Simulation summary

## an O vacancy near the interface of amorphous SiO2 on amorphous InGaZnO4 (model 2), 0.4 Å into the amorphous SiO2 from interface 1
HSE06 results
remark: one site in one model; includes a wider rearrangement of the stack; this method missed its lab check
E(+2/0) − EV, with EV of amorphous InGaZnO4: 1.55 eV